Calculated properties

Task: estimate the ωB97X-D3(BJ) result for the ligand-exchange pathway from W(CH3)3Br2 + Al(CH3)3 to W(CH3)4Br + Al(CH3)2Br in the gas phase.
Answer: ΔrS(298 K, 1 bar) 2.7 J/(mol K) and vibrational zero-point term in ΔrH 5.7 kJ/mol

Task: estimate the ωB97X-D3(BJ) result for the gas-phase formation of AlH(OH)2 and CH4 from AlH(CH3)(OH) and H2O by protonolysis.
Answer: ΔrS(298 K, 1 bar) -18.5 J/(mol K) and vibrational zero-point term in ΔrH 4.2 kJ/mol

Task: estimate the ωB97X-D3(BJ) result for the ligand-exchange pathway from ZnCl2 + SiH2I2 to ZnClI + SiH2ClI in the gas phase.
Answer: ΔrS(298 K, 1 bar) 11.0 J/(mol K) and vibrational zero-point term in ΔrH 0.9 kJ/mol

Task: estimate the ωB97X-D3(BJ) result for the oxidative addition of N2H4 at the Ir centre of Ir(Me-amd)(CO)2 in the gas phase to yield Ir(Me-amd)(NH2)2(CO)2 (Me-amd: N,N'-dimethylacetamidinate).
Answer: ΔrS(298 K, 1 bar) -173.7 J/(mol K) and vibrational zero-point term in ΔrH -0.8 kJ/mol

Task: estimate the ωB97X-D3(BJ) result for Ti(CH3)Cl3 + SiHCl3 → Ti(SiCl3)(CH3)Cl2 + HCl (silylation, gas phase).
Answer: ΔrS(298 K, 1 bar) -1.5 J/(mol K) and vibrational zero-point term in ΔrH -9.8 kJ/mol

Task: estimate the ωB97X-D3(BJ) result for the oxidative addition RhH(CO)3(g) + Cl2(g) → RhHCl2(CO)3(g) (remark: the path may end in a higher isomer of the product).
Answer: ΔrS(298 K, 1 bar) -153.4 J/(mol K) and vibrational zero-point term in ΔrH 8.9 kJ/mol

Task: estimate the ωB97X-D3(BJ) result for the gas-phase protolysis TiCl3F + HCl → TiCl4 + HF.
Answer: ΔrS(298 K, 1 bar) -14.2 J/(mol K) and vibrational zero-point term in ΔrH 4.1 kJ/mol

Q: What does ωB97X-D3(BJ) give for the gas-phase oxidative addition Rh(acac)(CO) + H2S → RhH(acac)(SH)(CO) (acac: acetylacetonate)?
A: The ΔrS(298 K, 1 bar) is -154.1 J/(mol K) and the vibrational zero-point term in ΔrH is 8.0 kJ/mol.

Q: What does ωB97X-D3(BJ) give for the gas-phase protolysis SnCl2 + HBr → SnBrCl + HCl?
A: The ΔrS(298 K, 1 bar) is 4.7 J/(mol K) and the vibrational zero-point term in ΔrH is 1.0 kJ/mol.

Task: estimate the ωB97X-D3(BJ) result for gas-phase ligand exchange between Co(TMEDA)Cl2 and SiH(CH3)3 to give CoH(TMEDA)Cl and SiCl(CH3)3 (tmeda: tetramethylethylenediamine).
Answer: ΔrS(298 K, 1 bar) 9.8 J/(mol K) and vibrational zero-point term in ΔrH -5.9 kJ/mol

Task: estimate the ωB97X-D3(BJ) result for the gas-phase ligand exchange W(CH3)6 + AlCl3 → W(CH3)5Cl + Al(CH3)Cl2.
Answer: ΔrS(298 K, 1 bar) 20.4 J/(mol K) and vibrational zero-point term in ΔrH 1.0 kJ/mol

Task: estimate the ωB97X-D3(BJ) result for the gas-phase reaction WF6 + SiH3NHSiH3 → W(N(SiH3)2)F5 + HF (second reactant: a molecular model of an imide bridge; surface modeled: silicon nitride).
Answer: ΔrS(298 K, 1 bar) -15.3 J/(mol K)

Task: estimate the ωB97X-D3(BJ) result for the gas-phase ligand exchange NiCl2 + AlI3 → NiClI + AlClI2.
Answer: ΔrS(298 K, 1 bar) 16.3 J/(mol K) and vibrational zero-point term in ΔrH 0.4 kJ/mol

Task: estimate the ωB97X-D3(BJ) result for the oxidative addition RuH2(PF3)3(g) + CH3OH(g) → RuH3(CH3O)(PF3)3(g) (remark: a species has a lower, rearranged form; a species is a high-lying quintet, not what would really form).
Answer: ΔrS(298 K, 1 bar) -96.4 J/(mol K) and vibrational zero-point term in ΔrH -22.2 kJ/mol

Task: estimate the ωB97X-D3(BJ) result for the gas-phase reaction Ir(hfac)(CO) + CH4 → IrH(hfac)(CH3)(CO) (hfac: hexafluoroacetylacetonate).
Answer: ΔrS(298 K, 1 bar) -133.2 J/(mol K) and vibrational zero-point term in ΔrH 1.5 kJ/mol

Task: estimate the ωB97X-D3(BJ) result for the protolytic ligand exchange Co(acac)2 + HI → Co(acac)I + Hacac in the gas phase (Hacac: acetylacetone (enol), acac: acetylacetonate).
Answer: ΔrS(298 K, 1 bar) 46.9 J/(mol K) and vibrational zero-point term in ΔrH 14.3 kJ/mol